First-principles data

We ran r²SCAN-D4//ωB97X-D3(BJ) on the gas-phase dissociative electron attachment e⁻ + ZnCl(NEtMe) → ZnCl⁻ + NEtMe (remark: not checked against measurements) and found that its thermochemical threshold at 0 K is 0.65 eV.
When the gas-phase ion-pair formation e⁻ + Cu(OiPr) → Cu⁻ + OiPr⁺ (rearranged) + e⁻ is calculated with PBE0-D3(BJ)//ωB97X-D3(BJ) (remark: not checked against measurements), the thermochemical threshold at 0 K is 6.97 eV.
We ran B2GP-PLYP-D3(BJ)//ωB97X-D3(BJ) on the gas-phase dissociative ionization e⁻ + ZnH(NHtBu) → ZnH + NHtBu⁺ (rearranged) + 2 e⁻ (remark: not checked against measurements) and found that its thermochemical threshold at 0 K is 8.32 eV.
When the gas-phase dissociative electron attachment e⁻ + ZnEt(SH) → Zn(SH)⁻ + C2H5 is calculated with ωB97M-V//ωB97X-D3(BJ) (remark: not checked against measurements), the thermochemical threshold at 0 K is 1.12 eV.